- PdSb on Ga2AsP(001): r²SCAN with HSE06 band edges (remark: this method failed its lab check) n-type Schottky barrier 1.17 eV, p-type Schottky barrier 0.64 eV
- AuAl2 on Ge(001): r²SCAN with HSE06 band edges (remark: this method failed its lab check) n-type Schottky barrier 0.69 eV, p-type Schottky barrier -0.04 eV
- Ta(110) coating on W-terminated WC(0001): r²SCAN+rVV10 (remark: this method failed its lab check) ideal work of separation 5.44 J/m2, adhesion work (no more than twice the surface energy of the metal) 5.44 J/m2, contact angle θ 25 deg
- film of I4/mmm ZrAl3(001) on Pnma PbCl2(100): r²SCAN+rVV10 with HSE06 band edges (remark: this method failed a lab check: a barrier's change between two metals on one substrate) p-type Schottky barrier 2.43 eV